Computed values

| Crystal | Case | Method | Remark | Result |
|---|---|---|---|---|
| gaseous HfCp(OtBu)3 | - | PBE0-D3(BJ) | - | dipole moment 0.40 D; HOMO level -6.72 eV; computed HOMO–LUMO gap 6.42 eV; zero point energy 1207.8 kJ/mol; S°_298 759 J/(mol K); strongest infrared absorption peak, harmonic wavenumber 1232 1/cm |
| gaseous AlH3(SMe2) | - | PBE0-D3(BJ) | - | dipole moment 4.70 D; HOMO level -7.59 eV; computed HOMO–LUMO gap 7.17 eV; zero point energy 255.9 kJ/mol; S°_298 358 J/(mol K); strongest infrared absorption peak, harmonic wavenumber 729 1/cm |
| gaseous SbFCl2 | name: dichlorofluoroantimony | ωB97M-V without VV10//ωB97X-D3(BJ) | - | dipole moment 2.94 D |
| manganese–strontium neutral-atom pair in isolation | lowest state found, a positive value means Sr is the positive end of the dipole | scalar-relativistic r2SCAN | - | dipole moment at a separation of 0.6 Å -3.32 D; dipole moment at a separation of 0.7 Å -4.08 D; dipole moment at a separation of 0.8 Å 1.56 D; dipole moment at a separation of 0.9 Å 0.36 D; dipole moment at a separation of 1 Å -0.11 D; dipole moment at a separation of 1.1 Å -0.36 D |
| gaseous Rh(cyclo[C(CHCH3)CHCHCHCH])(chd) | chd: 1,3-cyclohexadiene | ωB97X-D3(BJ) | - | dipole moment 0.45 D |
| an isolated pair of neutral Cd and Os atoms | lowest electronic state found, positive if the Os end is positive | scalar-relativistic r2SCAN | - | dipole moment at a separation of 1.5 Å 1.48 D; dipole moment at a separation of 1.6 Å 0.98 D; dipole moment at a separation of 1.8 Å 0.05 D; dipole moment at a separation of 2 Å 0.40 D; dipole moment at a separation of 2.2 Å 0.24 D; dipole moment at a separation of 2.4 Å -0.01 D |
| gaseous GaBr3(OMe2) | - | PBE0-D3(BJ) | - | dipole moment 5.42 D; HOMO level -8.01 eV; computed HOMO–LUMO gap 6.68 eV; zero point energy 223.8 kJ/mol; S°_298 466 J/(mol K); strongest infrared absorption peak, harmonic wavenumber 920 1/cm |
| gaseous ZnI2 | - | PBE0-D3(BJ) | - | electric dipole moment 0.00 D; HOMO energy -7.86 eV; computed HOMO-LUMO gap 5.98 eV; zero-point vibration energy 3.8 kJ/mol; absolute entropy at 298 K and standard pressure 309 J/(mol K) |
| hafnium–tantalum neutral-atom pair in isolation | lowest state found, a positive value means Ta is the positive end of the dipole | scalar-relativistic r2SCAN | - | dipole moment at a separation of 0.4 Å -0.29 D; dipole moment at a separation of 0.45 Å 0.30 D; dipole moment at a separation of 0.5 Å -0.40 D; dipole moment at a separation of 0.6 Å 0.04 D; dipole moment at a separation of 0.7 Å 0.08 D; dipole moment at a separation of 0.8 Å 0.10 D |
| gaseous PtBr2 | name: platinum dibromide | ωB97M-V without VV10//ωB97X-D3(BJ) | - | dipole moment 0.00 D |
| gaseous Fe(OAc)2 | name: bis(acetato)iron | ωB97M-V without VV10//ωB97X-D3(BJ) | - | dipole moment 0.09 D |
| gaseous Ti(NMe2)(OMe)3 | - | PBE0-D3(BJ) | - | dipole moment 0.68 D; HOMO level -6.20 eV; computed HOMO–LUMO gap 5.64 eV; zero point energy 541.6 kJ/mol; S°_298 552 J/(mol K); strongest infrared absorption peak, harmonic wavenumber 1194 1/cm |
| gaseous RuCpI | - | ωB97X-D3(BJ) | - | dipole moment 4.69 D |
| gaseous SbH2(NH2) | - | PBE0-D3(BJ) | - | dipole moment 1.03 D; HOMO level -7.33 eV; computed HOMO–LUMO gap 6.42 eV; zero point energy 102.3 kJ/mol; S°_298 284 J/(mol K); strongest infrared absorption peak, harmonic wavenumber 1901 1/cm |
| gaseous SrBr2 | - | PBE0-D3(BJ) | - | dipole moment 3.68 D; HOMO level -7.58 eV; computed HOMO–LUMO gap 5.38 eV; zero point energy 2.6 kJ/mol; S°_298 328 J/(mol K); strongest infrared absorption peak, harmonic wavenumber 246 1/cm |
| gaseous SeCl(hmds) | hmds: bis(trimethylsilyl)amido | PBE0-D3(BJ) | - | dipole moment 2.58 D; HOMO level -6.30 eV; computed HOMO–LUMO gap 4.53 eV; zero point energy 605.2 kJ/mol; S°_298 585 J/(mol K); strongest infrared absorption peak, harmonic wavenumber 887 1/cm |
| gaseous RuO3(OSi(OSiH3)3)(CH3) | - | ωB97X-D3(BJ) | a species has a lower, rearranged form | dipole moment 1.62 D |
| gaseous GeH2(SMe2) | - | PBE0-D3(BJ) | - | dipole moment 4.34 D; HOMO level -5.85 eV; computed HOMO–LUMO gap 5.32 eV; zero point energy 238.8 kJ/mol; S°_298 364 J/(mol K); strongest infrared absorption peak, harmonic wavenumber 1877 1/cm |
| helium–arsenic neutral-atom pair in isolation | lowest state found, a positive value means As is the positive end of the dipole | scalar-relativistic r2SCAN | - | dipole moment at a separation of 0.3 Å -0.71 D; dipole moment at a separation of 0.35 Å -0.86 D; dipole moment at a separation of 0.4 Å -1.04 D; dipole moment at a separation of 0.45 Å -1.26 D; dipole moment at a separation of 0.5 Å -1.46 D; dipole moment at a separation of 0.6 Å -1.69 D |
| titanium–tellurium neutral-atom pair in isolation | lowest state found, a positive value means Te is the positive end of the dipole | scalar-relativistic r2SCAN | - | dipole moment at a separation of 0.25 Å -1.39 D; dipole moment at a separation of 0.3 Å 0.82 D; dipole moment at a separation of 0.35 Å 1.85 D; dipole moment at a separation of 0.4 Å 0.13 D; dipole moment at a separation of 0.45 Å -0.28 D; dipole moment at a separation of 0.5 Å -5.52 D |
| antimony–bismuth neutral-atom pair in isolation | lowest state found, a positive value means Bi is the positive end of the dipole | scalar-relativistic r2SCAN | - | dipole moment at a separation of 0.4 Å -1.35 D; dipole moment at a separation of 0.45 Å 1.10 D; dipole moment at a separation of 0.5 Å 3.31 D; dipole moment at a separation of 0.6 Å 0.64 D; dipole moment at a separation of 0.7 Å 0.04 D; dipole moment at a separation of 0.8 Å 0.96 D |
| gaseous C22H49N3Si3 (SMILES C[Si](C)(C)N(C(=NC1CCCCC1)N([Si](C)(C)C)[Si](C)(C)C)C1CCCCC1) | from the crystal with space group P-1, 2 formula units per primitive cell | rev-vdW-DF2 | - | dipole moment 2.01 D; lowest harmonic wavenumber 25 1/cm; mean bond length ⟨d(Si–N)⟩ 1.783 Å; mean bond length ⟨d(Si–C)⟩ 1.883 Å |
| gaseous SiHF2SiCl3 | - | ωB97X-D3(BJ) | - | dipole moment 1.07 D |
| rubidium–xenon neutral-atom pair in isolation | lowest state found, a positive value means Xe is the positive end of the dipole | scalar-relativistic r2SCAN | - | dipole moment at a separation of 2.2 Å -0.18 D; dipole moment at a separation of 2.4 Å 0.73 D; dipole moment at a separation of 2.6 Å 1.49 D; dipole moment at a separation of 2.8 Å 1.99 D; dipole moment at a separation of 3 Å 2.25 D; dipole moment at a separation of 3.25 Å 2.30 D |
| gaseous TeCl(OiPr) | name: chloro(isopropoxo)tellurium | ωB97M-V without VV10//ωB97X-D3(BJ) | - | dipole moment 2.19 D |
| gaseous (CF3)2C=CH2 | name: hexafluoroisobutene | ωB97M-V without VV10//ωB97X-D3(BJ) | - | dipole moment 2.73 D; mean electronic polarisability at zero frequency 8.08 Å^3 |
| gaseous Mo(CH2CHCH2)(C2H5)CpI(CO) | - | ωB97X-D3(BJ) | - | dipole moment 6.07 D |
| aluminum–germanium neutral-atom pair in isolation | lowest state found, a positive value means Ge is the positive end of the dipole | scalar-relativistic r2SCAN | - | dipole moment at a separation of 1.8 Å -1.46 D; dipole moment at a separation of 2 Å -0.68 D; dipole moment at a separation of 2.2 Å -0.86 D |
| gaseous Zr(MeCp)Br3 | - | PBE0-D3(BJ) | - | dipole moment 4.47 D; HOMO level -7.56 eV; computed HOMO–LUMO gap 5.38 eV; zero point energy 302.4 kJ/mol; S°_298 487 J/(mol K); strongest infrared absorption peak, harmonic wavenumber 839 1/cm |
| gaseous RuHF3 | name: trifluorohydridoruthenium | ωB97M-V without VV10//ωB97X-D3(BJ) | a ground state's spin is unsure | dipole moment 0.01 D |
| gaseous AsCl | name: arsenic monochloride | ωB97M-V without VV10//ωB97X-D3(BJ) | - | dipole moment 1.39 D |
| sodium–gold neutral-atom pair in isolation | lowest state found, a positive value means Au is the positive end of the dipole | scalar-relativistic r2SCAN | - | dipole moment at a separation of 0.6 Å 0.05 D; dipole moment at a separation of 0.7 Å -2.26 D; dipole moment at a separation of 0.8 Å -1.51 D; dipole moment at a separation of 0.9 Å -0.84 D; dipole moment at a separation of 1 Å -0.67 D; dipole moment at a separation of 1.1 Å 0.19 D |